Computed values

compound  system  theory  remark  Fermi contact coupling A_iso of ¹⁷O [MHz]  smallest-magnitude principal value of the ¹⁷O hyperfine tensor [MHz]  intermediate-magnitude principal value of the ¹⁷O hyperfine tensor [MHz]  oxygen-17 principal hyperfine parameter A of largest magnitude [MHz]
In-Ga-Zn oxide (amorphous, 1:1:2 metal atomic ratio)  O atom (neighbours Zn at 1.95 Å (which has 4 O), In at 2.18 Å (4 O), In at 2.19 Å (6 O), In at 2.23 Å (5 O); 2.85 Å from the defect) at an O vacancy (charge +1; the missing O was bonded to 2 In and 2 Zn; nearest metals Zn at 1.9 Å, In at 2.0 Å, In at 2.5 Å, Zn at 3.0 Å and Ga at 3.4 Å)  r2SCAN  not checked against measurements; a learned potential made the glass; this form is never the stable one in HSE06  -57.6  -48.1  -48.2  -76.5
amorphous Ga-Zn-O with Ga:Zn = 1:1  O atom (neighbours Ga at 1.83 Å (which has 4 O), Zn at 2.00 Å (4 O), Zn at 2.04 Å (4 O), Ga at 2.21 Å (4 O); 3.37 Å from the defect) at an O vacancy (charge +1; the missing O was bonded to 2 Ga and 1 Zn; nearest metals Ga at 1.8 Å, Zn at 2.0 Å, Ga at 2.7 Å, Ga at 3.5 Å and Ga at 3.6 Å)  r2SCAN  not checked against measurements; a learned potential made the glass; this form is never the stable one in HSE06  -41.3  -33.3  -33.4  -57.2
Ga2O3 with an amorphous structure  O atom (neighbours Ga at 1.82 Å (which has 4 O), Ga at 1.88 Å (4 O), Ga at 1.98 Å (5 O); 2.35 Å from the defect) at interstitial H (charge 0; as unbonded H; nearest metals Ga at 2.4 Å, Ga at 2.7 Å, Ga at 2.8 Å, Ga at 2.9 Å and Ga at 3.0 Å)  LAK on r2SCAN geometries  a learned potential made the glass; this form is never the stable one in HSE06  -44.9  -34.7  -35.4  -64.6
InGaZnO4 with an amorphous structure  O atom (neighbours Ga at 1.85 Å (which has 4 O), Ga at 1.88 Å (5 O), In at 2.27 Å (4 O); 2.61 Å from the defect) at an O vacancy (charge +1; the missing O was bonded to 2 In, 1 Ga and 1 Zn; nearest metals In at 2.0 Å, Zn at 2.2 Å, Ga at 2.3 Å, In at 2.8 Å and Zn at 3.2 Å)  HSE06 on r2SCAN geometries  not checked against measurements; a learned potential made the glass; it may ionize in a larger cell; this form is never the stable one in HSE06  -86.0  -79.3  -79.7  -99.1
amorphous In-Ga-O with In:Ga = 3:1  O atom (neighbours In at 2.04 Å (which has 5 O), In at 2.14 Å (6 O), In at 2.17 Å (5 O); 5.48 Å from the defect) at an O vacancy holding one H (charge 0; as H on metal; the missing O was bonded to 2 In and 2 Ga; nearest metals Ga at 2.0 Å, In at 2.3 Å, Ga at 2.4 Å, In at 2.4 Å and Ga at 3.4 Å)  LAK on r2SCAN geometries  not checked against measurements; a learned potential made the glass; it may ionize in a larger cell; this form is never the stable one in HSE06  -65.7  -56.9  -57.0  -83.3
In-Ga-Zn oxide (amorphous, 2:3:1 metal atomic ratio)  O atom (neighbours Ga at 1.83 Å (which has 3 O), Ga at 1.88 Å (5 O), In at 2.13 Å (5 O); 3.09 Å from the defect) at an O vacancy (charge +1; the missing O was bonded to 2 Ga and 1 Zn; nearest metals Ga at 1.8 Å, Zn at 2.0 Å, In at 2.5 Å, Ga at 3.0 Å and Zn at 3.2 Å)  r2SCAN  not checked against measurements; a learned potential made the glass; it may ionize in a larger cell; this form is never the stable one in HSE06  -60.0  -53.4  -53.7  -72.9
amorphous Ga-Zn-O with Ga:Zn = 5:1  O atom (neighbours Ga at 1.81 Å (which has 3 O), Ga at 1.88 Å (4 O), Ga at 1.97 Å (5 O); 1.94 Å from the defect) at an O vacancy (charge +1; the missing O was bonded to 3 Ga; nearest metals Ga at 1.7 Å, Ga at 1.7 Å, Ga at 1.9 Å, Ga at 3.2 Å and Zn at 3.3 Å)  HSE06 on r2SCAN geometries  not checked against measurements; a learned potential made the glass; this form is never the stable one in HSE06  -42.1  -25.8  -26.4  -74.0
In-Ga-Zn oxide (amorphous, 1:2:1 metal atomic ratio)  O atom (neighbours Ga at 1.82 Å (which has 4 O), Zn at 1.99 Å (4 O), In at 2.16 Å (4 O); 3.06 Å from the defect) at an O vacancy (charge +1; the missing O was bonded to 1 In and 2 Ga; nearest metals Ga at 1.7 Å, In at 1.8 Å, Ga at 2.8 Å, Zn at 3.3 Å and Ga at 3.4 Å)  r2SCAN  not checked against measurements; a learned potential made the glass; this form is never the stable one in HSE06  -44.7  -29.8  -30.2  -74.2
In-Ga-Zn oxide (amorphous, 1:1:4 metal atomic ratio)  O atom (neighbours Ga at 1.82 Å (which has 4 O), Zn at 1.96 Å (3 O), In at 2.15 Å (5 O); 2.82 Å from the defect) at interstitial H (charge 0; as H on metal; nearest metals Zn at 1.7 Å, Zn at 1.7 Å, Zn at 3.3 Å, Ga at 3.4 Å and In at 3.5 Å)  r2SCAN  a learned potential made the glass; the structure isn't a minimum in HSE06; this form is never the stable one in HSE06  -7.7  2.5  2.7  -28.1
In-Ga-Zn oxide (amorphous, 2:1:2 metal atomic ratio)  O atom (neighbours Ga at 1.81 Å (which has 3 O), Zn at 1.97 Å (4 O), In at 2.10 Å (6 O); 3.04 Å from the defect) at an O vacancy (charge +1; the missing O was bonded to 1 In, 1 Ga and 1 Zn; nearest metals Ga at 1.8 Å, Zn at 1.9 Å, In at 2.4 Å, Zn at 3.3 Å and Zn at 3.4 Å)  LAK on r2SCAN geometries  not checked against measurements; a learned potential made the glass; this form is never the stable one in HSE06  -37.5  -27.8  -28.0  -56.7
amorphous Ga-Zn-O with Ga:Zn = 1:5  O atom (neighbours Ga at 1.85 Å (which has 4 O), Zn at 1.90 Å (4 O), Zn at 1.92 Å (3 O); 2.45 Å from the defect) at interstitial H (charge 0; as H on metal; nearest metals Zn at 1.6 Å, Zn at 1.7 Å, Zn at 2.6 Å, Zn at 2.7 Å and Ga at 3.3 Å)  LAK on r2SCAN geometries  a learned potential made the glass; the structure isn't a minimum in HSE06; this form is never the stable one in HSE06  -13.8  -1.4  -1.7  -38.4
amorphous Ga-Zn-O with Ga:Zn = 2:1  O atom (neighbours Ga at 1.91 Å (which has 3 O), Ga at 1.98 Å (4 O), Zn at 2.09 Å (4 O), Zn at 2.28 Å (4 O); 3.56 Å from the defect) at an O vacancy holding one H (charge 0; as H on metal; the missing O was bonded to 2 Ga and 1 Zn; nearest metals Ga at 1.7 Å, Ga at 2.1 Å, Zn at 2.2 Å, Ga at 3.1 Å and Ga at 3.3 Å)  r2SCAN  not checked against measurements; a learned potential made the glass; it may ionize in a larger cell; this form is never the stable one in HSE06  -124  -109  -110  -151
amorphous In-Ga-Zn oxide (In:Ga:Zn = 2:1:1)  O atom (neighbours Ga at 1.90 Å (which has 4 O), Zn at 1.92 Å (4 O), In at 2.12 Å (5 O), In at 2.40 Å (6 O); 2.36 Å from the defect) at interstitial H (charge 0; as H on metal; nearest metals Zn at 1.7 Å, In at 2.5 Å, Ga at 2.6 Å, In at 2.7 Å and In at 2.7 Å)  LAK on r2SCAN geometries  a learned potential made the glass; this form is never the stable one in HSE06  -48.7  -30.3  -30.5  -85.4
amorphous In-Zn-O with In:Zn = 1:5  O atom (neighbours Zn at 1.98 Å (which has 4 O), Zn at 2.03 Å (4 O), In at 2.11 Å (3 O), In at 2.34 Å (5 O); 3.35 Å from the defect) at an O vacancy holding one H (charge 0; as H on metal; the missing O was bonded to 1 In and 2 Zn; nearest metals In at 1.7 Å, Zn at 2.2 Å, Zn at 2.5 Å, Zn at 2.6 Å and Zn at 3.1 Å)  LAK on r2SCAN geometries  not checked against measurements; a learned potential made the glass; this form is never the stable one in HSE06  -23.1  -12.7  -13.2  -43.3
amorphous In-Ga-Zn oxide (In:Ga:Zn = 1:3:6)  O atom (neighbours Ga at 1.85 Å (which has 4 O), Ga at 1.86 Å (3 O), Zn at 2.07 Å (5 O); 3.06 Å from the defect) at an O vacancy (charge +1; the missing O was bonded to 2 Ga and 1 Zn; nearest metals Ga at 1.1 Å, Ga at 2.1 Å, Zn at 2.4 Å, Zn at 3.1 Å and Zn at 3.6 Å)  LAK on r2SCAN geometries  not checked against measurements; a learned potential made the glass; this form is never the stable one in HSE06  -39.1  -23.7  -24.5  -69.2
amorphous In-Ga-O with In:Ga = 1:1  O atom (neighbours In at 2.11 Å (which has 7 O), In at 2.13 Å (5 O), In at 2.17 Å (4 O), In at 2.27 Å (7 O); 2.96 Å from the defect) at an O vacancy (charge +1; the missing O was bonded to 3 In and 1 Ga; nearest metals In at 2.1 Å, In at 2.2 Å, In at 2.5 Å, Ga at 3.2 Å and Ga at 3.2 Å)  LAK on r2SCAN geometries  not checked against measurements; a learned potential made the glass; this form is never the stable one in HSE06  -77.0  -66.0  -66.0  -99.0
amorphous In-Zn oxide (In:Zn = 1:2)  O atom (neighbours Zn at 1.95 Å (which has 4 O), Zn at 1.96 Å (4 O), Zn at 2.06 Å (5 O), In at 2.08 Å (3 O); 4.86 Å from the defect) at an O vacancy holding one H (charge 0; as H on metal; the missing O was bonded to 3 Zn; nearest metals Zn at 1.6 Å, Zn at 1.7 Å, Zn at 2.8 Å, Zn at 3.1 Å and In at 3.2 Å)  r2SCAN  not checked against measurements; a learned potential made the glass; this form is never the stable one in HSE06  -33.9  -20.2  -20.5  -60.9
amorphous In-Ga-O with In:Ga = 1:5  O atom (neighbours Ga at 1.86 Å (which has 4 O), Ga at 1.89 Å (5 O), In at 2.15 Å (4 O); 5.02 Å from the defect) at an O vacancy holding one H (charge 0; as H on metal; the missing O was bonded to 3 Ga; nearest metals Ga at 1.7 Å, Ga at 1.9 Å, Ga at 2.2 Å, In at 3.1 Å and Ga at 3.4 Å)  r2SCAN  not checked against measurements; a learned potential made the glass; this form is never the stable one in HSE06  -94.0  -81.0  -81.0  -119
In-Ga-Zn oxide (amorphous, 3:1:2 metal atomic ratio)  O atom (neighbours Ga at 1.88 Å (which has 4 O), Ga at 1.89 Å (4 O), Ga at 1.90 Å (3 O); 3.1 Å from the defect) at an O vacancy (charge +1; the missing O was bonded to 2 In, 1 Ga and 1 Zn; nearest metals Ga at 1.8 Å, In at 2.2 Å, In at 2.6 Å, Zn at 2.7 Å and Ga at 3.7 Å)  LAK on r2SCAN geometries  not checked against measurements; a learned potential made the glass; it may ionize in a larger cell; this form is never the stable one in HSE06  -68.3  -58.7  -58.9  -87.5
In-Ga-Zn oxide (amorphous, 3:1:1 metal atomic ratio)  O atom (neighbours Ga at 1.97 Å (which has 5 O), Zn at 1.98 Å (4 O), Zn at 2.10 Å (5 O), In at 2.15 Å (4 O); 3.22 Å from the defect) at an O vacancy holding one H (charge 0; as H on metal; the missing O was bonded to 3 In; nearest metals In at 1.9 Å, In at 2.1 Å, In at 2.5 Å, Zn at 2.6 Å and In at 3.6 Å)  LAK on r2SCAN geometries  not checked against measurements; a learned potential made the glass; this form is never the stable one in HSE06  -37.4  -22.4  -22.6  -67.2
In-Ga-Zn oxide (amorphous, 1:4:1 metal atomic ratio)  O atom (neighbours Ga at 1.99 Å (which has 4 O), In at 2.10 Å (5 O), In at 2.19 Å (6 O), In at 2.23 Å (6 O); 2.78 Å from the defect) at an O vacancy (charge +1; the missing O was bonded to 2 Ga; nearest metals Ga at 1.9 Å, Ga at 2.4 Å, Zn at 2.7 Å, Ga at 2.9 Å and Zn at 3.0 Å)  r2SCAN  not checked against measurements; a learned potential made the glass; this form is never the stable one in HSE06  -88.0  -78.0  -78.0  -108
In-Ga-Zn oxide (amorphous, 1:3:2 metal atomic ratio)  O atom (neighbours Ga at 1.81 Å (which has 4 O), Ga at 1.84 Å (4 O), Zn at 1.97 Å (4 O); 2.55 Å from the defect) at interstitial H (charge 0; as H on metal; nearest metals Zn at 1.7 Å, Ga at 2.8 Å, Ga at 2.8 Å, Zn at 3.0 Å and Zn at 3.1 Å)  r2SCAN  a learned potential made the glass; the structure isn't a minimum in HSE06; this form is never the stable one in HSE06  -56.2  -47.0  -47.1  -74.6
amorphous Ga-Zn-O with Ga:Zn = 1:2  O atom (neighbours Ga at 1.87 Å (which has 3 O), Zn at 1.94 Å (5 O), Zn at 2.02 Å (4 O), Zn at 2.32 Å (4 O); 2.11 Å from the defect) at an O vacancy holding one H (charge 0; as H on metal; the missing O was bonded to 1 Ga and 2 Zn; nearest metals Zn at 1.4 Å, Zn at 2.0 Å, Ga at 2.6 Å, Ga at 3.2 Å and Zn at 3.5 Å)  LAK on r2SCAN geometries  not checked against measurements; a learned potential made the glass; this form is never the stable one in HSE06  -28.5  -15.7  -16.3  -53.4
In-Ga-Zn oxide (amorphous, 2:1:3 metal atomic ratio)  O atom (neighbours Ga at 1.83 Å (which has 3 O), Zn at 2.00 Å (5 O), Ga at 2.10 Å (5 O), Zn at 2.15 Å (5 O); 3.43 Å from the defect) at an O vacancy (charge +1; the missing O was bonded to 1 In, 1 Ga and 1 Zn; nearest metals Ga at 2.0 Å, Zn at 2.2 Å, In at 2.3 Å, In at 2.9 Å and Zn at 3.2 Å)  LAK on r2SCAN geometries  not checked against measurements; a learned potential made the glass; this form is never the stable one in HSE06  -21.4  -11.4  -11.5  -41.2
amorphous In-Zn-O with In:Zn = 1:3  O atom (neighbours Zn at 1.94 Å (which has 3 O), Zn at 1.94 Å (4 O), Zn at 2.01 Å (5 O), Zn at 2.18 Å (5 O); 2.71 Å from the defect) at an O vacancy holding two H (charge +1; as two H on metals; the missing O was bonded to 1 In and 3 Zn; nearest metals Zn at 1.9 Å, Zn at 2.1 Å, Zn at 2.2 Å, In at 2.4 Å and Zn at 3.0 Å)  LAK on r2SCAN geometries  a learned potential made the glass; the structure isn't a minimum in HSE06; this form is never the stable one in HSE06  -10.8  0.4  0.7  -33.7
amorphous In-Ga-Zn oxide (In:Ga:Zn = 5:1:3)  O atom (neighbours Zn at 1.93 Å (which has 3 O), In at 2.18 Å (5 O), In at 2.22 Å (5 O), In at 2.24 Å (5 O); 2.61 Å from the defect) at an O vacancy (charge +1; the missing O was bonded to 2 In and 2 Zn; nearest metals Zn at 2.0 Å, Zn at 2.0 Å, In at 2.5 Å, In at 2.7 Å and Zn at 2.8 Å)  HSE06 on r2SCAN geometries  not checked against measurements; a learned potential made the glass; it may ionize in a larger cell; this form is never the stable one in HSE06  -52.7  -46.0  -46.1  -65.9
In-Ga-Zn oxide (amorphous, 3:2:1 metal atomic ratio)  O atom (neighbours In at 2.06 Å (which has 6 O), In at 2.07 Å (4 O), In at 2.21 Å (6 O); 3.05 Å from the defect) at an O vacancy holding one H (charge 0; as H on metal; the missing O was bonded to 2 In, 1 Ga and 1 Zn; nearest metals Ga at 1.9 Å, In at 2.4 Å, Zn at 2.5 Å, In at 2.6 Å and In at 3.6 Å)  HSE06 on r2SCAN geometries  not checked against measurements; a learned potential made the glass; it may ionize in a larger cell; this form is never the stable one in HSE06  -45.9  -30.5  -30.9  -76.1